Simulation summary

- tetragonal AgHoTe2 in P-421m, n-type carriers: hybrid DFT (HSE06) max. power factor/τ (Seebeck magnitude ≥ 100 μV/K, T = 300 K) 8.8 ×10¹⁰ W/(m K² s), max. power factor/τ (Seebeck magnitude ≥ 100 μV/K, T = 600 K) 33 ×10¹⁰ W/(m K² s)
- rhombohedral CuSbS3 in R-3, temp. 300 K: r2SCAN+rVV10 lattice contribution to the thermal conductivity along a within one grain of size 100 nm 7.8 W/m-K, intragrain lattice thermal conductivity along b for a grain size of 100 nm 7.8 W/m-K, κL along c in a single 100 nm grain 1.0 W/m-K
- LiFeO2 in Pna21, at 300 K: r2SCAN+U κL 19 W/m-K, monoisotopic lattice thermal conductivity 19 W/m-K, κph with boundary scattering for 100 nm grains 10 W/m-K, lattice thermal diffusivity (D_lat) 6.7 mm²/s, CV/V 2.78 MJ/(m³ K), anharmonic phonon line width in % of frequency (heat-capacity-weighted average) 1.1
- ZrVO4 in P2/c, Zr 3d5/2 core level: hybrid DFT (HSE06) binding energy below the valence band edge 179.19 eV
- In2S3 in P61, at 300 K: r2SCAN+rVV10 lattice thermal conductivity along the a axis 2.0 W/m-K, b-axis lattice thermal conductivity 2.0 W/m-K, c-axis lattice thermal conductivity 2.4 W/m-K
- orthorhombic ZnBaTe2O7 in Ama2: DFT (r2SCAN) elastic stiffness constant C11 233 GPa, elastic stiffness constant C12 53.7 GPa, elastic stiffness constant C13 59.9 GPa, elastic stiffness constant C22 100 GPa, elastic stiffness constant C23 32.7 GPa, elastic stiffness constant C33 245 GPa
- alpha-UOF4, n-type carriers: r2SCAN + SOC (remark: The electrons are so heavy that they may hop rather than move in bands, which the calculation assumes) maximum S²σ/τ at 300 K 1.9 ×10¹⁰ W/(m K² s), maximum S²σ/τ at 600 K 1.8 ×10¹⁰ W/(m K² s), maximum S²σ/τ at 900 K 1.7 ×10¹⁰ W/(m K² s)
- tetragonal V5CdTl4O15Cl in P4: DFT (r2SCAN) (remark: without LO-TO splitting) maximum zone-center phonon frequency (no LO-TO splitting) 1044 1/cm